Zr2As2O in C2/m by AM05 => formation energy from the elements -1.60 eV per atom
Ti2Ni3Al in P4/mmm by DFT-HSE06 => formation energy from the elements -0.44 eV per atom
Fe6CoNi3 in Amm2 by DFT (LDA) (remark: doubtful: it includes the strain energy of another functional's geometry) => formation energy from the elements 0.03 eV per atom
Mg4S2SeTe in Amm2 by r²SCAN+rVV10 => formation energy from the elements -1.43 eV per atom
YNbSe4 in I41/a by DFT-PBEsol => formation energy from the elements -0.98 eV per atom
Li2CuBiS4 in I-42m by DFT (LDA) (remark: doubtful: it includes the strain energy of another functional's geometry) => formation energy from the elements -0.63 eV per atom
Ti2MoAl in Fm-3m by DFT (LDA) => formation energy from the elements -0.33 eV per atom
FeRu2Al in R-3m by MS2 (remark: doubtful: it includes the strain energy of another functional's geometry) => formation energy from the elements -0.35 eV per atom
NaNCO in R-3 by SevenNet-0 (machine-learned potential) => formation energy from the elements -0.24 eV per atom
TiV3In2C2 in P3m1 by DFT-HSE06 (remark: doubtful: it includes the strain energy of another functional's geometry) => formation energy from the elements -0.54 eV per atom
LuTaSe4 in P2/c by DFT (LDA) (remark: doubtful: it includes the strain energy of another functional's geometry) => formation energy from the elements -1.02 eV per atom
Ge2SnS2Se in P3m1 by DFT-HSE06 (remark: doubtful: it relaxed to a cell whose proportions differ from the given one's by over 8%) => formation energy from the elements -0.20 eV per atom